| crystal | space group | case | method | remark | result |
|---|---|---|---|---|---|
| hydroxylated low-cristobalite SiO2(101) with 4.9 non-geminal silanols per nm² | - | etch step (*O)3Si(OH) + HCl(g) → (*O)2SiCl(OH) + *OH (HCl breaking the Si-O back bond), 1.63 nm² surface cell | r2SCAN+rVV10 | - | equilibrium length of the newly formed Si-Cl bond in the optimized product structure 2.07 Å; equilibrium length of the newly formed O-H bond in the optimized product structure 0.96 Å |
| a-InGaZnO4 (cooling rate 3 K/ps) | - | Ga atom (bonded to 5 O; 3.42 Å from the defect) at an O vacancy (charge 0; the missing O was bonded to 1 In, 1 Ga and 2 Zn; nearest metals Zn at 1.7 Å, Ga at 1.8 Å, Zn at 2.3 Å, In at 2.4 Å and Zn at 2.9 Å) | r2SCAN | not checked against measurements; a learned potential made the glass; with the core hole its sign may differ | Ga 1s binding energy shift in the initial-state approximation, relative to the Ga mean in the pristine film -0.09 eV; initial-state Ga 1s core-level shift (CLS) from the same atom's binding energy in the pristine structure -0.16 eV |
| Pt2Al3 | P-3m1, no. 164 | exactly stoichiometric | PBEsol + transition-state theory with r2SCAN vibrations | the same calculation in r2SCAN missed its lab check on diffusion in compounds; a lower path may exist | activation energy for net-transport (non-tracer) diffusion of Al along the c axis at 300 °C 1.81 eV; log10 of the mass-transport (non-tracer) diffusion coefficient of Al along the c axis in cm²/s at 100 °C -26.0; log10 of the mass-transport (non-tracer) diffusion coefficient of Al along the c axis in cm²/s at 300 °C -17.4; log10 of the mass-transport (non-tracer) diffusion coefficient of Al along the c axis in cm²/s at 400 °C -15.1 |
| Si(111):H with one H per top Si | - | etch step (*Si)SiH(OH)2 + H2O(g) → *SiH + SiH(OH)3(g) (H2O breaking the last Si-Si back bond), 1.15 nm² surface cell | HSE06-D3(BJ)//r2SCAN+rVV10 | not checked against measurements | initial-state adsorption energy E_ads (negative values indicate binding) -0.41 eV; reaction energy from the separated reactants to the separated products -0.66 eV; reaction energy before product desorption, relative to the separated reactants -0.95 eV; E_des(product) 0.29 eV |